Computed values

Within HSE06-D3(BJ)//r2SCAN+rVV10 with a CCSD(T) cluster correction, the etch step (*CH2)(*O)2SiF + HCl(g) → (*CH2)(*O)SiClF + *OH (HCl breaking the Si-O back bond; CH2 in place of one of the site's O neighbours) on α-cristobalite SiO2(101) with 4.9 single silanols per nm² (1.63 nm² cell) (remark: not checked against measurements) is found to have an energy change on adsorption of the intact reactant (negative if bound) of -0.36 eV and an E(product) − E(separated reactants) of 0.88 eV.
Within HSE06-D3(BJ)//r2SCAN+rVV10, the etch step (*Si)(*SiH)SiF2 + HF(g) → (*SiH)SiF3 + *SiH (HF breaking the Si-Si back bond; once the site has reacted with 1 HF) on Si(110), with one H on each top Si atom (1.25 nm² cell) (remark: not checked against measurements) is found to have an energy change on adsorption of the intact reactant (negative if bound) of -0.25 eV and an E(product) − E(separated reactants) of -1.75 eV.